Computed values

Ru2NiB2 (space group P4/mbm), neutral interstitial H atom (H_i), cell size N_atoms = 40; DFT-HSE06; density of states within about 0.4 eV of the Fermi energy 0.412 states/eV per atom
Sr2PtNSb (space group P4/mmm); r²SCAN+SOC; density of states within about 0.4 eV of the Fermi energy 0.280 states/eV per atom
Hf2Zr2Ti3N7 (space group R3m), O atom occupying a N lattice site (ON) (site 2 of 7), doped with 4.76% oxygen; DFT-HSE06; density of states within about 0.4 eV of the Fermi energy 0.295 states/eV per atom
V3Ru (space group Fm-3m), neutral Ru vacancy (Vac_Ru), cell size N_atoms = 32; DFT-PBEsol; density of states within about 0.4 eV of the Fermi energy 0.913 states/eV per atom